Calculated properties

We ran DFT-r2SCAN on a tantalum dopant on a strontium site in Sr₂Pd₃ [No. 15] (sublattice concentration 1/12) and found that its near-Fermi-level density of states (DOS, window half-width ≈ 0.4 eV) is 0.401 states/eV per atom.
We ran BLYP on an iridium dopant on a cobalt site in Co₂NiAgAl₄ [No. 12] (sublattice concentration 1/8) and found that its near-Fermi-level density of states (DOS, window half-width ≈ 0.4 eV) is 0.449 states/eV per atom.
When a nitrogen dopant on a sulfur site (3-fold site) in Hf₅S₈ [No. 166] (sublattice concentration 1/16) is calculated with DFT-PBEsol, the near-Fermi-level density of states (DOS, window half-width ≈ 0.4 eV) is 0.284 states/eV per atom.
When La₅Rh₂Ge [No. 69] is calculated with DFT-PBEsol, the near-Fermi-level density of states (DOS, window half-width ≈ 0.4 eV) is 0.907 states/eV per atom.
When neutral antisite aluminum on the manganese sublattice in ScMn₄Al₈ [No. 139] (26-site supercell) is calculated with TM, the near-Fermi-level density of states (DOS, window half-width ≈ 0.4 eV) is 0.563 states/eV per atom.
We ran DFT-HSE06 on a selenium dopant on an antimony site (8-fold site) in BaSnZnSb₂ [No. 9] (sublattice concentration 1/12) and found that its near-Fermi-level density of states (DOS, window half-width ≈ 0.4 eV) is 0.140 states/eV per atom.
When WSnS3Se [Imm2] is calculated with DFT (LDA), the near-Fermi-level density of states (DOS, window half-width ≈ 0.4 eV) is 0.406 states/eV per atom.
We ran DFT (LDA) on LaScZn₄ [No. 216] and found that its near-Fermi-level density of states (DOS, window half-width ≈ 0.4 eV) is 0.759 states/eV per atom.
When a neutral vacant molybdenum site (site 2 of 2) in Mo₂VSnS₈ [No. 156] (36-site supercell) is calculated with rVV10, the near-Fermi-level density of states (DOS, window half-width ≈ 0.4 eV) is 0.259 states/eV per atom, the spin polarization near the Fermi level is -19.28 %, the net spin magnetization integrated over the cell is 2.594 Bohr magnetons and the maximum site-projected spin moment is 0.834 Bohr magnetons.
When a neutral vacant carbon site (site 1 of 6) in Ta₃NbV₂C₆ [No. 156] (48-site supercell) is calculated with HSE12, the near-Fermi-level density of states (DOS, window half-width ≈ 0.4 eV) is 0.278 states/eV per atom.
We ran DFT (LDA) on Hf₃RhCu₂Al₃ [No. 157] and found that its near-Fermi-level density of states (DOS, window half-width ≈ 0.4 eV) is 0.671 states/eV per atom.
We ran optB86b-vdW on a lead dopant on a molybdenum site in Mo₂C (dimolybdenum carbide) [No. 162] (sublattice concentration 1/18) and found that its near-Fermi-level density of states (DOS, window half-width ≈ 0.4 eV) is 0.610 states/eV per atom.
When a gallium dopant on an aluminum site (next to 6 Ni) in ZrNiCuAl [No. 164] (sublattice concentration 1/8) is calculated with HSE03, the near-Fermi-level density of states (DOS, window half-width ≈ 0.4 eV) is 0.439 states/eV per atom.
When the neutral ruthenium self-interstitial in La₂RuSi [No. 160] (28-site supercell) is calculated with DFT-PBEsol (remark: doubtful: the average over energy may be far from the value at the Fermi level itself, and can even change the other way), the near-Fermi-level density of states (DOS, window half-width ≈ 0.4 eV) is 0.977 states/eV per atom.
When Nb3S4 [P63/m] is calculated with rev-vdW-DF2, the near-Fermi-level density of states (DOS, window half-width ≈ 0.4 eV) is 0.443 states/eV per atom.
When a chromium dopant on a molybdenum site (6-fold site) in HfMoCN [No. 157] (11.1% Cr substitution) is calculated with DFT-HSE06, the near-Fermi-level density of states (DOS, window half-width ≈ 0.4 eV) is 0.299 states/eV per atom.
We ran DFT-HSE06 on Hf₆C₅O [No. 12] (remark: doubtful) and found that its near-Fermi-level density of states (DOS, window half-width ≈ 0.4 eV) is 0.173 states/eV per atom.
When HfW2MoSi7As [Cmmm] (far pair) is calculated with r2SCAN+rVV10, the near-Fermi-level density of states (DOS, window half-width ≈ 0.4 eV) is 0.253 states/eV per atom.
When RuIn₃ [No. 62] is calculated with DFT-r2SCAN, the near-Fermi-level density of states (DOS, window half-width ≈ 0.4 eV) is 0.350 states/eV per atom.
We ran DFT-PBEsol on Pt₁₃Ni₃ [No. 38] and found that its near-Fermi-level density of states (DOS, window half-width ≈ 0.4 eV) is 1.488 states/eV per atom, its spin polarization near the Fermi level is -22.11 % and its maximum site-projected spin moment is 0.830 Bohr magnetons.
We ran DFT-PBEsol on a neutral vacant germanium site in Mg₂GaGe [No. 11] (32-site supercell) and found that its near-Fermi-level density of states (DOS, window half-width ≈ 0.4 eV) is 0.282 states/eV per atom.
We ran MS-B86bl on a tantalum dopant on a hafnium site in HfSb₂ (hafnium diantimonide) [No. 129] (sublattice concentration 1/8) and found that its near-Fermi-level density of states (DOS, window half-width ≈ 0.4 eV) is 0.346 states/eV per atom.
When Hf₃Zr₂TaN₆ [No. 156] is calculated with r2SCAN+rVV10, the near-Fermi-level density of states (DOS, window half-width ≈ 0.4 eV) is 0.266 states/eV per atom.
When the neutral silicon self-interstitial in CaIrPtSi₂ [No. 129] (30-site supercell) is calculated with DFT-r2SCAN, the near-Fermi-level density of states (DOS, window half-width ≈ 0.4 eV) is 0.290 states/eV per atom.